Simulation summary

[DFT-LDA] TiO2 crystallized in the anatase phase, (112) film at +3% biaxial strain, space group C2/c, the ideal anatase cell's axes a ≤ b (remark: the same calculation in PBEsol on the r2SCAN+rVV10 structure missed its lab check): optical permittivity along a = 6.91, optical permittivity along b = 6.91, optical permittivity along c = 6.39